DFT results

Formula; System; Functional; Remark; ΔEB(Ga 1s, initial state) with respect to the pristine-film Ga average [eV]; Initial-state contribution to the Ga 1s binding energy shift, referenced to the same atom with no defect present [eV]
amorphous InGaZnO4 (cooled at 270 K/ps); "Ga atom (bonded to 4 O; 3.51 Å from the defect) at interstitial H (charge -1; as a hydroxyl; nearest metals Ga at 2.5 Å, Ga at 2.6 Å, Zn at 2.6 Å, In at 2.7 Å and Ga at 2.8 Å)"; DFT (r2SCAN); "not checked against measurements; a learned potential made the glass; it may ionize in a larger cell; metals trap two of the electrons, and in HSE06 such forms are almost never as stable as charge +1; includes a lasting rearrangement of the glass; without the cell's charged background, about 0.2 eV higher per unit of positive charge; with the core hole its sign may differ"; 0.02; -0.10